Computed values

MoO2 in I41/amd by r2SCAN => net spin moment 0.0 μ_B/atom
zinc germanium nitride in I4̄2d by HSE06 => computed band gap E_g 3.0 eV; vs experiment: ZnGeN2 (Pna21): band gap = 3.3 eV (approximate value)
NaMnP in P4/nmm by r2SCAN+rVV10 => maximum eigenvalue of the hole effective-mass tensor 19.65 mₑ, energy separation to the next band at the valence band maximum 0.00 eV, closest approach in energy of the next band to the lowest conduction band in the vicinity of the CBM 0.00 eV, minimum splitting between the top two valence bands near the VBM 0.00 eV, magnitude of the exchange splitting of the conduction band edge 0.00 eV, absolute VBM offset between spin channels 0.00 eV
K₂CuGaP₂ in Pnma by r2SCAN+rVV10 => net spin moment 0.0 μ_B/atom
Tl₄HgI₂Br₄ in P4/mnc by r2SCAN+rVV10 => cell volume per atom 33 Å3/atom
LiMoN₂ in P6₃/mmc by r2SCAN (remark: the magnetic order is undecided) => net spin moment 0.0 μ_B/atom
α-magnesium silver antimonide by r2SCAN => formation enthalpy -0.3 eV/atom
Li₂TiTeO₆ in Pnn2 by r2SCAN+rVV10 => highest Γ-point phonon frequency without LO–TO splitting 812 1/cm, Raman scattering efficiency of the strongest peak in the 120–400 cm⁻¹ range 46.1 10⁻⁹ per cm and steradian, combined scattering efficiency of all Raman peaks from 120 to 400 cm⁻¹ (longitudinal optical phonons omitted) 361.7 10⁻⁹ per cm and steradian, area of the dominant Raman band in the 120–400 cm⁻¹ window normalised to the whole-spectrum area 4 %
PbI4 in I4/mmm by rev-vdW-DF2 => net spin moment 0.0 μ_B/atom
Cs₂PdCl₄F in I4/mmm by PBEsol => ρ_calc 3.63 g/cm^3
ThH₂Br₂ in P3̄m1 by optB86b-vdW => cell volume per atom 19 Å3/atom
NiP₈ in C2/m by r2SCAN+rVV10 => formation enthalpy -0.1 eV/atom
B2 TiRu in Pm-3m by r2SCAN, from the optical spectrum => plasma frequency of the Drude term 4.73 eV
HfZr₃ in Pm3̄m by PBEsol with the coupling to phonons => Sommerfeld constant γ 30.62 mJ/(mol K²)
LuAlGeO5 in Pbam by r2SCAN => cell volume per atom 10 Å3/atom
LiYAu4 in F-43m by r2SCAN => formation enthalpy -0.5 eV/atom